Calculated properties

According to PBEsol, LiAg2H6 (P321) (-3% biaxial strain in the (10-10) plane) has a lattice constant c of 4.192 Å, a density of 4.938 g/cm³, a mean distance to the nearest neighbour of 1.812 Å, a shortest distance from H to its first shell of neighbours of 1.785 Å, a longest distance from H to its first shell of neighbours of 1.976 Å and a strain normal to the (10-10) plane of 2.190 %.
According to rev-vdW-DF2, ordered WSe0.5Te1.5 (#187) (remark: doubtful) has a lattice constant c of 27.91 Å.
According to PBEsol, CGeSe4 (#12) (remark: doubtful) has a lattice constant c of 8.681 Å.
According to r2SCAN, Ba4O6Pd (#167) ((10-10) plane strained biaxially by +2.4%) has a lattice constant c of 13.01 Å, a density of 6.330 g/cm³, a mean distance to the nearest neighbour of 2.320 Å, a shortest distance from Ba to its first shell of neighbours of 2.642 Å, a longest distance from Ba to its first shell of neighbours of 3.022 Å and a strain normal to the (10-10) plane of -1.872 %.
According to PBE, GaAl (R-3m) (remark: doubtful) has a lattice constant c of 13.98 Å.
According to rev-vdW-DF2, S2SnZn (#99) (remark: doubtful) has a lattice constant c of 3.872 Å.
According to PBE, BiBrHg2 (#166) (under an applied pressure of 4 GPa) (remark: doubtful) has a lattice constant c of 22.12 Å.
According to PBE+D3(BJ), CuO2Sn (#99) (remark: doubtful) has a lattice constant c of 4.060 Å.
Experiment gives unstrained NaNbO3 (natroniobite) a density of 4.4 g/cm³ (natural mineral, specific gravity). Experiment gives unstrained NaNbO3 (phase II, tetragonal, P4/mbm) a = 5.564, c = 3.943 Å (873 K). At the PBEsol level, tetragonal NaNbO3 (P4/mbm) (+0.5% biaxial strain in the (100) plane) shows a lattice constant c of 3.973 Å, a density of 4.560 g/cm³, a mean distance to the nearest neighbour of 2.086 Å, a shortest distance from Nb to its first shell of neighbours of 1.977 Å, a longest distance from Nb to its first shell of neighbours of 1.986 Å and a strain normal to the (100) plane of -0.325 %.
According to LDA, Co2FeNi (#123) (uniaxially strained by +2% along [100]) has a lattice constant c of 3.409 Å, a density of 9.454 g/cm³, a mean distance to the nearest neighbour of 2.412 Å, a shortest distance from Fe to its first shell of neighbours of 2.412 Å, a longest distance from Fe to its first shell of neighbours of 2.447 Å and a mean transverse strain of -0.752 %.
At the PBE level, lithium niobate-type zinc metagermanate ((10-10) plane strained biaxially by -1%) shows a lattice constant c of 13.14 Å, a density of 6.296 g/cm³, a mean distance to the nearest neighbour of 1.914 Å, a shortest distance from O to its first shell of neighbours of 1.888 Å, a longest distance from O to its first shell of neighbours of 2.004 Å and a strain normal to the (10-10) plane of 0.738 %.
According to PBE, InAl3O6 (R3) (-1.5% biaxial strain in the (10-10) plane) has a lattice constant c of 13.26 Å, a density of 5.076 g/cm³, a mean distance to the nearest neighbour of 1.896 Å, a shortest distance from Al to its first shell of neighbours of 1.858 Å, a longest distance from Al to its first shell of neighbours of 2.034 Å and a strain normal to the (10-10) plane of 1.038 %.
According to PBE, PbZrO2Se (P4mm) (+1% biaxial strain in the (100) plane) has a lattice constant c of 6.221 Å, a density of 6.699 g/cm³, a mean distance to the nearest neighbour of 2.308 Å, a shortest distance from Se to its first shell of neighbours of 2.615 Å, a longest distance from Se to its first shell of neighbours of 2.615 Å and a strain normal to the (100) plane of -0.788 %.
Experimentally, unstrained ZnSnP2 (chalcopyrite, I-42d) has a = 5.65, c = 11.3 Å (298 K) and a density of 4.53 g/cm³ (from lattice constants). At the PBEsol level, chalcopyrite-type zinc tin phosphide ((100) plane strained biaxially by +1.6%) shows a lattice constant c of 11.46 Å, a density of 4.512 g/cm³, a mean distance to the nearest neighbour of 2.414 Å, a shortest distance from Sn to its first shell of neighbours of 2.529 Å, a longest distance from Sn to its first shell of neighbours of 2.530 Å and a strain normal to the (100) plane of -1.647 %.
According to PBE, AgInO (#67) (remark: doubtful) has a lattice constant c of 4.509 Å.
At the PBEsol level, GeZnO2 (P3m1) (remark: doubtful) shows a lattice constant c of 19.05 Å and a mean distance from the Ge site to its 4 nearest neighbours of 2.284 Å.